Al2As6Ga3In [Pm, #6], neutral indium-on-gallium antisite (site 1 of 3), 48-atom supercell, elemental reference states by SCAN (remark: doubtful: it includes the strain energy of another functional's geometry) → ΔEf 0.08 eV